bare, unpassivated (001) surface of the C54 polymorph of TiSi₂, surface Si atom (bonded to 2 Si and 4 Ti, and to Si of the adsorbate; 0.2 Å below the adsorbate-free surface's top heavy atom) beside intact adsorbed SiH2(NHtBu)2, at a coverage of 0.64/nm² by PBEsol ΔSCF on r2SCAN+rVV10 geometries (remark: its lab check passed, but had no case like this; the thin slab distorts; the surface is metastable, as it has a lower form; at best metastable, as a reacted form is lower) => Si 2p3/2 binding energy (referenced to the Fermi level, calibrated to one measured line) 99.11 eV, Si 2p3/2 core-level shift with respect to the substrate line -0.05 eV
F-terminated Si(100)-(2×1) (one F per dimer atom), surface Si atom (bonded to F and 2 Si, and to C of the adsorbate; 1.3 Å below the adsorbate-free surface's top heavy atom) beside reacted hexafluoroacetylacetone (enol) (inserted into a surface Si-Si bond), at a coverage of 0.85/nm² by r2SCAN ΔSCF on r2SCAN+rVV10 geometries (remark: its lab check passed, but had no case like this; other products may be lower) => Si 2p3/2 binding energy (referenced to the vacuum level of the adsorbate-free surface, calibrated to one measured line) 107.10 eV, Si 2p3/2 core-level shift with respect to the substrate line 1.56 eV, initial-state contribution to the Si 2p3/2 core-level shift relative to the substrate peak 0.95 eV, ΔBE_final(Si 2p3/2) vs. substrate peak 0.61 eV
bare Ir(111) slab, Si atom (bonded to 2 Cl, and to 3 Ir of the surface) of intact adsorbed SiCl2, at a coverage of 0.98/nm² by RPBE ΔSCF on r2SCAN+rVV10 geometries (remark: its lab check passed, but had no case like this; at best metastable, as a reacted form is lower) => Si 2p3/2 binding energy (referenced to the Fermi level, calibrated to one measured line) 100.44 eV
clean Si₀.₅Ge₀.₅(100)-p(2×2) with buckled dimers, surface Si atom (bonded to Si and 2 Ge, and to F of the adsorbate; 0.5 Å below the adsorbate-free surface's top heavy atom) beside reacted F2 (split into 2 × F (on Si)), at a coverage of 0.82/nm² by HSE06 ΔSCF on r2SCAN+rVV10 geometries (remark: one random arrangement of the alloy; other products may be lower) => Si 2p3/2 binding energy (referenced to the vacuum level of the adsorbate-free surface, calibrated to one measured line) 105.37 eV, Si 2p3/2 core-level shift with respect to the substrate line 1.14 eV
bare monoclinic ZrO2(-111), Si atom (bonded to H and 3 N, and to O of the surface) of intact adsorbed SiH(NMe2)3, coverage 0.75 per nm² by PBEsol ΔSCF on r2SCAN+rVV10 geometries (remark: its lab check passed, but had no case like this) => Si 2p3/2 binding energy (referenced to the vacuum level of the adsorbate-free surface, calibrated to one measured line) 105.84 eV
clean NiSi(010) (Pnma setting, b the shortest axis), surface Si atom (bonded to 4 Ni and Si, and to C of the adsorbate; 0.1 Å above the adsorbate-free surface's top heavy atom) beside intact adsorbed CF3, at a coverage of 0.89/nm² by RPBE ΔSCF on r2SCAN+rVV10 geometries (remark: its lab check passed, but had no case like this; the thin slab distorts; the surface is metastable, as it has a lower form; at best metastable, as a reacted form is lower) => Si 2p3/2 binding energy (referenced to the Fermi level, calibrated to one measured line) 99.42 eV, Si 2p3/2 core-level shift with respect to the substrate line -0.25 eV
bare β-Si₃N₄ (101̄0) surface, surface Si atom (bonded to 3 N, and to P of the adsorbate; 0.2 Å above the adsorbate-free surface's top heavy atom) beside intact adsorbed PH3, at a coverage of 0.76/nm² by r2SCAN ΔSCF on r2SCAN+rVV10 geometries (remark: its lab check passed, but had no case like this) => Si 2p3/2 binding energy (referenced to the vacuum level of the adsorbate-free surface, calibrated to one measured line) 108.05 eV, Si 2p3/2 core-level shift with respect to the substrate line 0.66 eV, initial-state contribution to the Si 2p3/2 core-level shift relative to the substrate peak 0.63 eV, ΔBE_final(Si 2p3/2) vs. substrate peak 0.03 eV
bare Cu(100), Si atom (bonded to 3 C and Cl) of intact adsorbed SiMe3Cl, coverage 0.99 per nm² by r2SCAN ΔSCF on r2SCAN+rVV10 geometries (remark: its lab check passed, but had no case like this; the hole is probably overscreened in this small cell) => Si 2p3/2 binding energy (referenced to the Fermi level, calibrated to one measured line) 101.63 eV
silanol-terminated SiO₂ (α-cristobalite, (101) face) with 4.9 single ≡Si–OH sites per nm², Si atom (in C2H6ClO3Si; bonded to O, C and Cl, and to O of the surface) of the adsorbed product of the step O-SiMe2Cl* + O3 → O-SiMeCl(OOOMe)* (earlier: SiMe2Cl2 binds at O-H and loses Cl as HCl), at a coverage of 0.61/nm² by PBEsol ΔSCF on r2SCAN+rVV10 geometries (remark: its lab check passed, but had no case like this; the product may have lower forms) => Si 2p3/2 binding energy (referenced to the vacuum level of the adsorbate-free surface, calibrated to one measured line) 108.00 eV, Si 2p3/2 core-level shift with respect to the substrate line -0.40 eV
amorphous InGaZnO₄ with 6.9 OH groups/nm², Si atom (in Cl2HOSi; bonded to O and 2 Cl, and to O of the surface) of the adsorbed product of the step O-SiCl3* + H2O → O-SiCl2(OH)* + HCl (earlier: SiCl4 binds at O-H and loses Cl as HCl), at a coverage of 0.86/nm² by PBEsol ΔSCF on r2SCAN+rVV10 geometries (remark: its lab check passed, but had no case like this; one small patch, and a learned potential made the glass; the surface is metastable, as it has a lower form; the product may have lower forms) => Si 2p3/2 binding energy (referenced to the vacuum level of the adsorbate-free surface, calibrated to one measured line) 107.29 eV
amorphous HfO2 with 6.7 F per nm², Si atom (bonded to 4 Cl) of intact adsorbed SiCl4, coverage 0.84 per nm² by PBEsol ΔSCF on r2SCAN+rVV10 geometries (remark: its lab check passed, but had no case like this; one small patch, and a learned potential made the glass; the surface is metastable, as it has a lower form; at best metastable, as a reacted form is lower) => Si 2p3/2 binding energy (referenced to the vacuum level of the adsorbate-free surface, calibrated to one measured line) 109.75 eV